a diamond-cubic carbon layer with a thickness of 10 µm and a doping concentration of 1×10¹⁶ cm⁻³ was studied in VASP (mBJ) (remark: an upper limit), where its log10 tunnel current at BV equals -20 A/cm². an AlAs region 0.6 µm thick with a doping level of 1 × 10¹⁵ cm⁻³ was studied in VASP (mBJ) (remark: an upper limit), where its log10 tunnel current at BV equals -20 A/cm². 5 × 10¹⁶ cm⁻³ doped 4H-BN with a thickness of 10 µm was studied in Band-to-band tunnelling model with HSE06 gap and PBE momentum matrix elements (remark: an upper limit), where its log10 tunnel current at BV equals -20 A/cm². 25 µm of 2H-GaN, doped to 2e15 cm⁻³ was studied in Band-to-band tunnelling model with HSE06 gap and PBE momentum matrix elements (remark: an upper limit), where its log10 tunnel current at BV equals -20 A/cm². Within VASP (mBJ), 10 µm of 2H-BP, doped to 1e16 cm⁻³ (remark: an upper limit) is found to have a log10 tunnel current at BV of -20 A/cm². 20 µm of hexagonal (2H) silicon with a dopant density of 4×10¹⁵ cm⁻³ was studied in Quantum ESPRESSO (PBE) (remark: an upper limit), where its log10 tunnel current at BV equals -20 A/cm². Al3GaN4 (3C polytype, 10 µm layer, dopant conc. 2E+15 cm⁻³) was studied in Band-to-band tunnelling model with HSE06 gap and PBE momentum matrix elements, where its log10 tunnel current at BV equals -19.6 A/cm². a GaP region 1 µm thick with a doping level of 1 × 10¹⁵ cm⁻³ was studied in VASP (PBE) (remark: an upper limit), where its log10 tunnel current at BV equals -20 A/cm². Within band-to-band tunnelling in the simulated diode, from HSE06-matched PBE bands, a 0.5 µm thick InP layer with a doping concentration of 1 × 10¹⁶ cm⁻³ is found to have a log10 tunnel current at BV of -10.8 A/cm². 1.4 µm of Ga4AsP3, doped to 1e15 cm⁻³ was studied in VASP (PBE) (remark: an upper limit), where its log10 tunnel current at BV equals -20 A/cm². 0.6 µm of GaAs, doped to 3e16 cm⁻³ was studied in band-to-band tunnelling in the simulated diode, from HSE06-matched PBE bands, where its log10 tunnel current at BV equals -8.49 A/cm². Within Band-to-band tunnelling model with HSE06 gap and PBE momentum matrix elements, 20 µm of 3C-BN, doped to 4e15 cm⁻³ (remark: an upper limit) is found to have a log10 tunnel current at BV of -20 A/cm².